Calculated properties

Calculations on a neutral W vacancy (V_W) in rhombohedral WTeO6 in R-3, #148 (+1% biaxial epitaxial strain on (0001) (ordered-phase indexing), 32-atom simulation cell) with DFT-PBE yield a total spin magnetic moment of the cell of 6.002 μ_B and a largest local spin magnetic moment μ_spin of 0.716 μ_B.
Calculations on In replacing Si (In_Si) (site 3 of 4) in rhombohedral SnSi4C5 in R3m, #160 (1-in-16 replacement) with r²SCAN+rVV10 (remark: doubtful: the moment doesn't fit the electron count, so bands are partly filled on this k-mesh) yield a total spin magnetic moment of the cell of 0.556 μ_B and a largest local spin magnetic moment μ_spin of 0.082 μ_B.
With DFT-PBEsol, we obtain for In substituting for Ge (6-fold site) in Ge3Si3N8 in R-3m (1 in 6) a total spin magnetic moment of the cell of 0.997 μ_B and a largest local spin magnetic moment μ_spin of 0.098 μ_B.
With DFT-r2SCAN, we obtain for the neutral H interstitial (H_i) in HT-LiCoO2 (biaxially strained by +2% in the (0001) plane, cell of 28 atoms) a total spin magnetic moment of the cell of 5 μ_B and a largest local spin magnetic moment μ_spin of 2.561 μ_B.
Calculations on F replacing O (F_O) in tetragonal CsAuO in I4/mmm, #139 (25% F doping) with DFT-r2SCAN yield a total spin magnetic moment of the cell of 1 μ_B and a largest local spin magnetic moment μ_spin of 0.163 μ_B.
With DFT-PBE, we obtain for a neutral Hf vacancy (V_Hf) in tetragonal Hf2N2O in I4/mmm, #139 (simulation box of 25 atoms) (remark: doubtful: the moment doesn't fit the electron count, so bands are partly filled on this k-mesh) a total spin magnetic moment of the cell of 3.702 μ_B and a largest local spin magnetic moment μ_spin of 0.577 μ_B.
With DFT-PBEsol, we obtain for a neutral Fe vacancy (V_Fe) in tetragonal Li2Fe2CS in P4mm, #99 (simulation box of 24 atoms) a total spin magnetic moment of the cell of 1.151 μ_B and a largest local spin magnetic moment μ_spin of 0.303 μ_B.
With DFT-PBE, we obtain for Si replacing N (Si_N) in orthorhombic LiH2N in Fddd, #70 (25% Si doping) a total spin magnetic moment of the cell of 1 μ_B and a largest local spin magnetic moment μ_spin of 0.246 μ_B.
Calculations on a neutral As vacancy (V_As) (site 4 of 6) in monoclinic GaB5As6 in Cm, #8 (simulation box of 36 atoms) with DFT-r2SCAN yield a total spin magnetic moment of the cell of 1 μ_B and a largest local spin magnetic moment μ_spin of 0.300 μ_B.
With vdW-DF-cx, we obtain for Nb replacing Zr (Nb_Zr) (site 1 of 2) in tetragonal HfZr3O8 in P-42m, #111 (1-in-6 replacement) a total spin magnetic moment of the cell of 1 μ_B and a largest local spin magnetic moment μ_spin of 0.749 μ_B.
Calculations on Sc replacing Sn (Sc_Sn) (site 3 of 3) in trigonal Sn3TiS4Se4 in P3m1, #156 (1-in-12 replacement) with PBE+D3(BJ) (remark: doubtful: the moment doesn't fit the electron count, so bands are partly filled on this k-mesh) yield a total spin magnetic moment of the cell of 0.513 μ_B and a largest local spin magnetic moment μ_spin of 0.035 μ_B.
Calculations on a neutral Al vacancy (V_Al) in tetragonal AlSb in I-4m2, #119 (biaxially strained by +1.6% in the (001) plane, cell of 54 atoms) with WC (remark: doubtful: the moment doesn't fit the electron count, so bands are partly filled on this k-mesh) yield a total spin magnetic moment of the cell of 0.739 μ_B and a largest local spin magnetic moment μ_spin of 0.102 μ_B.
Calculations on C replacing N (C_N) (site 5 of 5) in rhombohedral ScIn3AlN5 in R3m, #160 (1-in-15 replacement) with DFT-PBEsol yield a total spin magnetic moment of the cell of 1 μ_B and a largest local spin magnetic moment μ_spin of 0.309 μ_B.
With DFT-PBE, we obtain for Ga substituting for Si (site 1 of 3) in ZrSiC2 in P3m1 (16.7% Ga) (remark: doubtful) a total spin magnetic moment of the cell of 0.095 μ_B and a largest local spin magnetic moment μ_spin of 0.022 μ_B.
With DFT-PBE, we obtain for Sn replacing Nb (Sn_Nb) in triclinic TaNbO5 in P1, #1 (1-in-4 replacement) (remark: doubtful) a total spin magnetic moment of the cell of 0.457 μ_B and a largest local spin magnetic moment μ_spin of 0.045 μ_B.
Calculations on Y replacing Zr (Y_Zr) in tetragonal ZrO2 in P4_2/nmc, #137 (1-in-8 replacement) with DFT-PBE yield a total spin magnetic moment of the cell of 0.954 μ_B and a largest local spin magnetic moment μ_spin of 0.078 μ_B.
Calculations on a neutral Ga vacancy (V_Ga) in rhombohedral ScGaN2 in R-3m, #166 (simulation box of 28 atoms) with DFT-PBE (remark: doubtful) yield a total spin magnetic moment of the cell of 0.446 μ_B and a largest local spin magnetic moment μ_spin of 0.053 μ_B.
Calculations on La substituting for Ba in orthorhombic BaCl2 in Pnma (12.5% La) with DFT-PBE yield a total spin magnetic moment of the cell of 1 μ_B and a largest local spin magnetic moment μ_spin of 0.637 μ_B.
Calculations on Tl substituting for Cd (site 1 of 2) in Cd2Zn3S5 in Cm (1 in 6) with revPBE (remark: doubtful: the moment doesn't fit the electron count, so bands are partly filled on this k-mesh) yield a total spin magnetic moment of the cell of 0.778 μ_B and a largest local spin magnetic moment μ_spin of 0.170 μ_B.
Calculations on a neutral Ga vacancy in InGaAl2O6 in R3 (40-atom cell) with DFT-PBE yield a total spin magnetic moment of the cell of 3 μ_B and a largest local spin magnetic moment μ_spin of 0.358 μ_B.
With DFT-PBEsol, we obtain for a neutral Si vacancy (V_Si) in tetragonal SiO2 in I4_1/amd, #141 (simulation box of 30 atoms) a total spin magnetic moment of the cell of 3.999 μ_B and a largest local spin magnetic moment μ_spin of 0.401 μ_B.
With RPBE, we obtain for Sb replacing Si (Sb_Si) in willemite-II Si3N4 (8.33% Sb doping) (remark: doubtful: the moment doesn't fit the electron count, so bands are partly filled on this k-mesh) a total spin magnetic moment of the cell of 0.894 μ_B and a largest local spin magnetic moment μ_spin of 0.156 μ_B.
Calculations on N replacing O (N_O) (site 7 of 8) in monoclinic SnSiO4 in P2_1, #4 (1-in-16 replacement) with DFT-PBEsol yield a total spin magnetic moment of the cell of 1 μ_B and a largest local spin magnetic moment μ_spin of 0.292 μ_B.
With DFT-PBE, we obtain for Cd replacing Sc (Cd_Sc) in tetragonal ScSbO4 in I-4, #82 (1-in-8 replacement) a total spin magnetic moment of the cell of 1 μ_B and a largest local spin magnetic moment μ_spin of 0.198 μ_B.
Calculations on a neutral H interstitial in Zn6S3SeTe2 in Pmm2 (24-atom cell) with revPBE+D3(BJ) yield a total spin magnetic moment of the cell of 0.960 μ_B and a largest local spin magnetic moment μ_spin of 0.547 μ_B.
With SCAN, we obtain for Si replacing P (Si_P) (site 3 of 4) in triclinic SnGeP4O14 in P1, #1 (25% Si doping) a total spin magnetic moment of the cell of 1 μ_B and a largest local spin magnetic moment μ_spin of 0.272 μ_B.
Calculations on Te replacing Cl (Te_Cl) in monoclinic KO3Cl (1-in-8 replacement) with r²SCAN+D3(BJ)-ATM yield a total spin magnetic moment of the cell of 1 μ_B and a largest local spin magnetic moment μ_spin of 0.228 μ_B.
Calculations on P substituting for C (site 1 of 3) in 6H-SiC in P63mc (1 in 24) with DFT-PBEsol (remark: doubtful) yield a total spin magnetic moment of the cell of 0.375 μ_B and a largest local spin magnetic moment μ_spin of 0.014 μ_B.
With DFT-r2SCAN, we obtain for a neutral Al vacancy (site 3 of 5) in Al5P2As3 in R3m (70-atom cell) a total spin magnetic moment of the cell of 3 μ_B and a largest local spin magnetic moment μ_spin of 0.310 μ_B.
With DFT-PBE, we obtain for As substituting for Se in a sheet of SnSSe (14.3% As) (remark: doubtful: the moment doesn't fit the electron count, so bands are partly filled on this k-mesh) a total spin magnetic moment of the cell of 0.606 μ_B and a largest local spin magnetic moment μ_spin of 0.089 μ_B.
With DFT-PBEsol, we obtain for a neutral lattice vacancy (V_Si) in diamond cubic Si (simulation box of 54 atoms) (remark: doubtful) a total spin magnetic moment of the cell of 0.249 μ_B and a largest local spin magnetic moment μ_spin of 0.015 μ_B.
With DFT-PBEsol, we obtain for As replacing C (As_C) (next to 1 Si and 3 Ti) in trigonal TiSiC2 in P3m1, #156 (at a (0001) biaxial strain of -1.5% (ordered structure's axes), site fraction 1/16) (remark: doubtful: the moment doesn't fit the electron count, so bands are partly filled on this k-mesh) a total spin magnetic moment of the cell of 0.809 μ_B and a largest local spin magnetic moment μ_spin of 0.098 μ_B.